Calculations on tantalum zirconium phosphide (TaZr₂P₃) in I4/mmm, No. 139 with PBEsol yield a lowest optical phonon at the zone centre (negative if imaginary) of 65.56 cm⁻¹.

With Tersoff (force field), we obtain for Ge3Si in P-4m2 (+1.5% uniaxial strain along [100], other dimensions held) a lowest optical phonon at the zone centre (negative if imaginary) of 167.1 cm⁻¹.

Calculations on the W-Ni-Al compound W₃Ni₂Al₄ in C222, No. 21 with MACE-MPA-0 (machine-learned potential) yield a lowest optical phonon at the zone centre (negative if imaginary) of -83.26 cm⁻¹.

Experiment gives unstrained KO3Br (rhombohedral, R3m) a refractive index of 1.54 (single crystal, at 589 nm, along c). With PBE, we obtain for KO₃Br in R3m, No. 160 (-3% biaxial strain in the (0001) plane) a lowest optical phonon at the zone centre (negative if imaginary) of 62.85 cm⁻¹, a mean electronic relative permittivity of 2.767, a long-wavelength refractive index (mean over directions) of 1.663 and a birefringence (extraordinary less ordinary index) of -0.135.

With MACE-MPA-0 (machine-learned potential), we obtain for zinc oxide (ZnO) (-1.6% uniaxial strain along [1-100]) a lowest optical phonon at the zone centre (negative if imaginary) of 92.06 cm⁻¹.

Calculations on the Co-Ag-Al compound CoAgAl₂ in P4/mmm, No. 123 (+2% uniaxial strain along [001]) with PBEsol yield a lowest optical phonon at the zone centre (negative if imaginary) of 84.95 cm⁻¹.

Calculations on silver gallium aluminum sulfide (Ag₂GaAlS₄) in I4̄, No. 82 (+2.4% biaxial strain in the (001) plane) with PBEsol yield a lowest optical phonon at the zone centre (negative if imaginary) of 34.69 cm⁻¹.

Calculations on bismuth gallium oxide (Bi₃GaO₆) in R3, No. 146 with PBE yield a lowest optical phonon at the zone centre (negative if imaginary) of 78.00 cm⁻¹.

With PBE+D4, we obtain for S in P3121 a lowest optical phonon at the zone centre (negative if imaginary) of 146.2 cm⁻¹.

Calculations on NaAuTe in P4/nmm with PET-OMAD-S (machine-learned potential) yield a lowest optical phonon at the zone centre (negative if imaginary) of -28.65 cm⁻¹.

Calculations on WSSe in R3m, No. 160 (at 3 GPa) with PBE+D3(BJ) yield a lowest optical phonon at the zone centre (negative if imaginary) of 206.0 cm⁻¹.

Calculations on InGa₄As₂Sb₃ in R3m, No. 160 with PET-OMat-S (machine-learned potential) yield a lowest optical phonon at the zone centre (negative if imaginary) of 31.49 cm⁻¹.

With PET-OMat-S (machine-learned potential), we obtain for sodium calcium yttrium selenide (Na₃CaYSe₄) in P4̄3m, No. 215 a lowest optical phonon at the zone centre (negative if imaginary) of 43.17 cm⁻¹.

With PET-OMat-S (machine-learned potential), we obtain for CdZn3O4 in P3m1 a lowest optical phonon at the zone centre (negative if imaginary) of 50.18 cm⁻¹.

With PBEsol, we obtain for alpha-AlH₃ (-0.8% biaxial strain in the (0001) plane) a lowest optical phonon at the zone centre (negative if imaginary) of 284.0 cm⁻¹.

With rVV10, we obtain for WMoSe₂Te₂ in P6̄m2, No. 187 (+2.25% uniaxial strain along [1-100]) a lowest optical phonon at the zone centre (negative if imaginary) of 20.98 cm⁻¹.